First-principles data

Q: What does GGA-PBEsol give for orthorhombic Cs2Pd2PtSe4 (space group Fmmm, orthorhombic) ((010) in-plane biaxial strain of +1.5%, no out-of-plane cell relaxation)?
A: The strain-induced change in total energy is 1.663 meV per atom and the average in-plane stress (tensile positive) is 0.606 GPa.

Q: What does PET-OMAD-S (machine-learned potential) give for Sc3In3Al2N8 (space group P2/m) (-3% uniaxial strain along [010], other dimensions held)?
A: The strain-induced change in total energy is 12.96 meV per atom and the applied uniaxial stress (σ > 0 for tension) is -12.98 GPa.

Task: estimate the PET-OMat-S (machine-learned potential) result for trigonal CSc2 (space group P-3m1, trigonal) (biaxially strained by -0.5% in the (0001) plane).
Answer: strain-induced change in total energy 0.660 meV per atom and average in-plane stress (tensile positive) -1.161 GPa

Task: estimate the r²SCAN+D3(BJ)-ATM result for orthorhombic Cl4SSe3Y4 (space group Fmm2, orthorhombic) (strained +0.75% in shear between [100] and [001]).
Answer: strain-induced change in total energy 0.035 meV per atom and τ_shear 0.052 GPa

Q: What does GGA-PBEsol give for rhombohedral C2GeSi (space group R3m, rhombohedral) (+0.5% uniaxial strain parallel to [0001])?
A: The strain-induced change in total energy is 0.392 meV per atom and the applied uniaxial stress (σ > 0 for tension) is 2.252 GPa.

Task: estimate the DFT-LDA result for AlN (space group Fm-3m) (-3% biaxial strain in the (110) plane).
Answer: strain-induced change in total energy 35.49 meV per atom and average in-plane stress (tensile positive) -24.18 GPa

Task: estimate the DFT-LDA result for Cd4S3Te (space group Cm) (-1.5% uniaxial strain along [100]).
Answer: strain-induced change in total energy 0.867 meV per atom and applied uniaxial stress (σ > 0 for tension) -0.687 GPa

Q: What does rigid-ion Morse (force field) give for titanite-type CaGe2O5 (space group C2/c, monoclinic) (biaxially strained by +1% in the (001) plane)?
A: The strain-induced change in total energy is 1.771 meV per atom and the average in-plane stress (tensile positive) is 2.361 GPa.

Task: estimate the r²SCAN result for monoclinic Cu2S3Si (strained +1.8% in shear between [010] and [100]).
Answer: strain-induced change in total energy 0.758 meV per atom and τ_shear 0.773 GPa

Task: estimate the GAM result for tetragonal Ru5Si4Ta (space group P4/mmm, tetragonal) (biaxially strained by -0.75% in the (110) plane) (remark: doubtful).
Answer: strain-induced change in total energy 2.507 meV per atom

Q: What does PET-MAD-S 1.6+D3(BJ) (machine-learned potential) give for tetragonal As3BGa2 (space group I-4m2, tetragonal) (biaxially strained by -1.5% in the (001) plane)?
A: The strain-induced change in total energy is 4.468 meV per atom and the average in-plane stress (tensile positive) is -2.557 GPa.

Task: estimate the PET-MAD-S 1.6 (machine-learned potential) result for orthorhombic Cu3PtRh2 (space group Amm2, orthorhombic) (strained +4.5% in shear between [100] and [010]).
Answer: strain-induced change in total energy 8.991 meV per atom and τ_shear 4.960 GPa